Computed values

GAM predicts that a neutral Sn vacancy in ScSnO2 (R-3m) (28-atom cell, from the pure elements) (remark: doubtful: it includes the strain energy of another functional's geometry) has an E_form of 0.27 eV. r²SCAN+rVV10 predicts that neutral Zr on the Fe site in hexagonal Fe3Zr2Ge (P6_3/mmc) (simulation box of 36 atoms) has an electronic density of states near the Fermi level (within about 0.4 eV) of 0.552 states/eV per atom, an electron spin polarization in an energy window around EF of -4.54 %, a total magnetic moment per cell of 24.21 μ_B and a maximum site-projected spin moment of 2.410 μ_B. r²SCAN+SOC predicts that the (1 1 0) surface of tetragonal ZnRhRuTi (P4mm) (8.6 Å thick film) has a calculated band-gap energy of 0.00 eV. AM05 gives monoclinic Ta2Zr4Si3C2 (C2) (remark: doubtful: it includes the strain energy of another functional's geometry) a formation energy per atom of -0.41 eV/atom. DFT-HSE06 gives Sb replacing Bi (6-fold site) in rhombohedral TiBi2SrO6 (R3) (site fraction 1/6) a calculated maximum gap around the Fermi energy of 3.490 eV and a calculated energy gap between occupied and unoccupied states of 3.490 eV. DFT-r2SCAN gives the (0 1 0) surface of monoclinic BiRuAs (P2_1/c) (9.7 Å thick film) a specific surface energy of 0.90 J/m². r²SCAN-L gives Y replacing Ru in pyrite-type ruthenium(IV) oxide (site fraction 1/8) an electronic density of states near the Fermi level (within about 0.4 eV) of 0.607 states/eV per atom. DFT-PBEsol predicts that orthorhombic AgMo3 (Cmmm) has a formation energy per atom of 0.23 eV/atom. rSCAN predicts that neutral Al on the As site (site 2 of 3) in monoclinic Al6PAs5 (Cm) (simulation box of 36 atoms) (remark: doubtful) has a total magnetic moment per cell of 1.999 μ_B. DFT-r2SCAN predicts that the (11-20) surface of monoclinic AlIn4P4Sb (Cm) (8.4 Å thick film) has a calculated Eg^dir of 1.528 eV. PBEsol+DMFT gives Cd substituting for Al (site 1 of 3) in Ru7CuAl6 (P4/mmm) (8.33% Cd) a largest local d moment surviving at long times in the paramagnet of 0.306 μ_B and a max. instantaneous d moment of 1.512 μ_B. DFT-HSE06 gives BaMgAu2Zn (I-4m2) an electronic density of states near the Fermi level (within about 0.2 eV) of 0.358 states/eV per atom.